DFT results

V_O with added H near the a-Al2O3/a-SiO2 interface (0.5 angstroms inside the Al2O3 (amorphous) from interface 2) was studied in hybrid DFT (HSE06) (remark: one site in one model; this method missed its lab check), where its one third of the trace of the 27Al hyperfine tensor A, atom with the most spin, charge state 0 equals 589.1 MHz.